Calculated properties

Calculations on a N–N defect pair (N_i–N_i) in wurtzite AlN (charge -1, C1 symmetry, atom: one of the defect's two N, with 1 N and 3 Al as neighbours) with DFT-r2SCAN (remark: the defect has a further local mode, which wasn't calculated) yield an Einstein frequency along the stiffest axis (all other atoms fixed) of 982 cm⁻¹, an Einstein-oscillator wavenumber ν̃_E for one atom vibrating along its second-stiffest axis in an otherwise rigid lattice of 740 cm⁻¹ and an Einstein wavenumber along the softest principal axis (all other atoms fixed) of 521 cm⁻¹.
With HSE06 at r²SCAN's lattice, we obtain for a S–vacancy defect pair (SC–VSi) in 4H-SiC (4H polytype, charge -2, Cs symmetry, atom: the defect's S, with 3 Si as neighbours) an Einstein frequency along the stiffest axis (all other atoms fixed) of 404 cm⁻¹.
With PBEsol at r²SCAN's lattice, we obtain for an Al–Si defect pair (AlZr–SiHf) in HfZrO4 (Pc) (polar orthorhombic phase, Hf and Zr in alternate (001) planes, charge -1, C1 symmetry, atom: the defect's Si, with 5 O as neighbours) an ωE (stiffest axis, all other atoms clamped, 96-site cell, 1 k-point) of 487 cm⁻¹.
With DFT-r2SCAN, we obtain for Li replacing Hf (LiHf) in monoclinic HfO2 (charge -3, C1 symmetry, atom: the defect's Li, with 4 O as neighbours) an Einstein frequency along the stiffest axis (all other atoms fixed) of 401 cm⁻¹, an Einstein-oscillator wavenumber ν̃_E for one atom vibrating along its second-stiffest axis in an otherwise rigid lattice of 297 cm⁻¹ and an Einstein wavenumber along the softest principal axis (all other atoms fixed) of 242 cm⁻¹.
With DFT-r2SCAN, we obtain for S on O's site next to a vacancy of O in wurtzite ZnO (P63mc) (charge 0, Cs symmetry, atom: the defect's S, with 4 Zn as neighbours) an Einstein frequency along the stiffest axis (all other atoms fixed) of 332 cm⁻¹, an Einstein-oscillator wavenumber ν̃_E for one atom vibrating along its second-stiffest axis in an otherwise rigid lattice of 328 cm⁻¹ and an Einstein wavenumber along the softest principal axis (all other atoms fixed) of 323 cm⁻¹.